r2SCAN meta-GGA predicts that CoPV (F-43m, cubic) has a ρ of 6.15 g cm⁻³, a cohesive energy of 4.83 eV/atom and a density of states at the Fermi level of 0.725 per eV per atom.

r2SCAN meta-GGA gives F3N (P63mc, hexagonal) a ρ of 1.96 g cm⁻³, an E_hull (compound itself excluded from the hull) of -485 meV/atom and a cohesive energy of 2.38 eV/atom.

r2SCAN+D3 predicts that PtRhTe3 (P63mc) has a ρ of 9.96 g cm⁻³, an E_hull (compound itself excluded from the hull) of 81 meV/atom and a density of states at the Fermi level of 0.41 per eV per atom.

r2SCAN+U gives CuMg5O6 (C2, monoclinic) a ρ of 4.16 g cm⁻³ and an E_hull (compound itself excluded from the hull) of 16 meV/atom.

r2SCAN meta-GGA predicts that BaPt5 (P6/mmm, hexagonal) has a ρ of 15.91 g cm⁻³, an E_hull (compound itself excluded from the hull) of -90 meV/atom, a cohesive energy of 5.62 eV/atom and a density of states at the Fermi level of 0.50 per eV per atom. When BaPt5 (P6/mmm) is measured, the density is 16.21 g/cm³ (CaCu5 type, X-ray density, X-ray powder diffraction).

r2SCAN meta-GGA gives Co3Fe4 (I4/mmm, tetragonal) a ρ of 8.27 g cm⁻³, an E_hull (compound itself excluded from the hull) of 7 meV/atom, a cohesive energy of 4.89 eV/atom and a density of states at the Fermi level of 0.36 per eV per atom.

DFT (PBEsol) gives Li3Ir2 (P63/mmc) a ρ of 9.80 g cm⁻³, an E_hull (compound itself excluded from the hull) of 72 meV/atom and a density of states at the Fermi level of 0.57 per eV per atom.

r2SCAN meta-GGA gives BaLaNO5Ti2 (Pmc21, orthorhombic) a ρ of 6.17 g cm⁻³, an E_hull (compound itself excluded from the hull) of 18 meV/atom and a cohesive energy of 6.61 eV/atom.

r2SCAN meta-GGA predicts that Rh2O3(II)-type In2O3 has a ρ of 7.47 g cm⁻³, an E_hull (compound itself excluded from the hull) of 39 meV/atom and a cohesive energy of 4.48 eV/atom. In the lab, In2O3 (cubic, Ia-3) shows a density of 7.18 g/cm³ (298 K) and a cohesive energy of 4.461 eV per atom (atomization energy at 0 K).

r2SCAN+rVV10 predicts that RbTlGa2Te3 (C2/m) has a ρ of 5.48 g cm⁻³ and a cohesive energy of 3.00 eV/atom.

r2SCAN meta-GGA predicts that quartz (O2Si) (P3221, trigonal) has a ρ of 2.63 g cm⁻³, an E_hull (compound itself excluded from the hull) of -390 meV/atom and a cohesive energy of 6.47 eV/atom. In experiments on it, the density is 2.65 g/cm³ (α-quartz (low quartz)) and the cohesive energy is 6.41 eV per atom (α-quartz).

r2SCAN meta-GGA gives LaO4Pt2 (P42/mmc, tetragonal) a ρ of 9.73 g cm⁻³, an E_hull (compound itself excluded from the hull) of 50 meV/atom, a cohesive energy of 5.54 eV/atom and a density of states at the Fermi level of 0.35 per eV per atom.